ScHfIr2 (P4/mmm) / HSE06 (remark: doubtful: it includes the strain energy of another functional's geometry) / formation energy: -1.1 eV atom⁻¹
Na2AgCl3 (I4/mmm) / WC / hole effective mass (harmonic mean over directions): 0.738 mₑ
AlSCl (P21/m), neutral Cl self-interstitial (Cl_i), 48-atom cell, chemical potentials of the pure elements / r2SCAN+D3(BJ)-ATM / defect formation energy: 1.5 eV
La2SnGe2 (P4/mbm), neutral Sn antisite on the Ge site (SnGe), 30-atom cell, chemical potentials of the pure elements / r2SCAN / defect formation energy: 0.4 eV